DFT results

Compound & Space group & Method & Result \\
\hline
orthorhombic Li2FrP & Pmmn, no. 59 & r2SCAN+rVV10 & ratio of bulk modulus to shear modulus 1.73; longitudinal acoustic velocity 3.03 km s⁻¹; shear sound velocity 1.73 km s⁻¹; Debye velocity 1.93 km s⁻¹; characteristic Debye temperature Θ 195 K; minimal lattice thermal conductivity (k_min) 0.42 W m⁻¹ K⁻¹ \\
orthorhombic Ga5Rh6Ni & Immm, no. 71 & r2SCAN meta-GGA & volume 13.3 Å^3/atom \\
monoclinic CdTiP2O8 & C2/m, no. 12 & r2SCAN meta-GGA & number of 2p electrons per oxygen atom in filled states 5.0; O 2p-band center vs. VBM (occupied states) -3.13 eV \\
hexagonal Co2Pr2I & P63/mmc, no. 194 & r2SCAN+rVV10 & modulus of elasticity in shear 28.3 GPa; Young's modulus 73.1 GPa; Poisson's ratio 0.29; density ρ 6.95 g cm⁻³; modulus of hydrostatic compression 58.3 GPa; AU 0.19 \\
hexagonal MgCN2 & P63/mmc, no. 194 & r2SCAN meta-GGA & valence-band separation Ev1 − Ev2 0.00 eV \\
orthorhombic SrNa3 & Immm, no. 71 & r2SCAN meta-GGA & modulus of elasticity in shear 4.5 GPa; Young's modulus 11.6 GPa; Poisson's ratio 0.28; density ρ 1.50 g cm⁻³; modulus of hydrostatic compression 8.9 GPa; AU 1.3 \\
Sc6Mo7 & R-3m & r2SCAN meta-GGA & hyperbolic window width 0.00 eV; mean imaginary part of the interband dielectric function from 800 to 2500 nm 57 \\
orthorhombic Pt5PdSb2 & Pbam, no. 55 & r2SCAN meta-GGA & 400–700 nm absorption cross section per volume of a sphere in water in the small-particle limit 11 μm²/μm³; 700–1350 nm absorption cross section per volume of a sphere in water in the small-particle limit 4.0 μm²/μm³ \\
orthorhombic Bi3Mg6Sb & Cmc21, no. 36 & r2SCAN+rVV10 & m*_DOS (electrons) 0.28 m_0; effective conduction band density of states (300 K) 3.7e+18 cm⁻³; energy separation to the next conduction band 0.00 eV; effective hole mass 0.54 m_0; density-of-states mass md* for holes 0.63 m_0; valence band effective density of states Nv at room temperature 1.3e+19 cm⁻³ \\
tetragonal InRhY2 & P4/mmm, no. 123 & r2SCAN meta-GGA & theoretical energy band gap 0.00 eV \\
α-V2Cu3O8 & - & r2SCAN meta-GGA & elastic constant C44 38.5 GPa; elastic constant C55 39.8 GPa; elastic constant C66 59.7 GPa; elastic constant C14 0.0 GPa; elastic constant C15 40.9 GPa; elastic constant C16 -23.3 GPa \\
cubic Au3Sm3Sb4 & I-43d, no. 220 & r2SCAN+rVV10 & mean atoms-in-molecules (AIM) basin volume for Sm 19.0 Å^3; mean atoms-in-molecules (AIM) basin volume for Au 24.5 Å^3; mean atoms-in-molecules (AIM) basin volume for Sb 28.9 Å^3 \\